hexagonal SrCuP in P6_3/mmc, temperature: 300 | DFT (r2SCAN) (remark: without scattering by electrons) | lattice thermal conductivity in its best direction at 300 K by the Boltzmann equation in r2SCAN 7.18 W/(m K) | mean lattice thermal conductivity with one isotope of each element at 300 K by the Boltzmann equation in r2SCAN 7.13 W/(m K) | lattice thermal conductivity along a at 300 K by the Boltzmann equation in r2SCAN 7.18 W/(m K) | lattice thermal conductivity along b at 300 K by the Boltzmann equation in r2SCAN 7.18 W/(m K) | lattice thermal conductivity along c at 300 K by the Boltzmann equation in r2SCAN 6.64 W/(m K)